Calculated properties

formula  symmetry  method  lowest optical phonon at the zone centre (negative if imaginary) [cm⁻¹]
cubic Ba2ZrTiO6  Fm-3m  PET-OMat-S+D3(BJ) (machine-learned potential)  114.3